First-principles data

Compound, Space group, Functional, Debye characteristic temperature from elastic data [K]
cubic Ba₂AlNbO₆ (barium aluminum niobium oxide), Fm3̄m, GGA-PBEsol, 569.9
c-O₂Zr, -, SevenNet-l3i5 (machine-learned potential), 585.3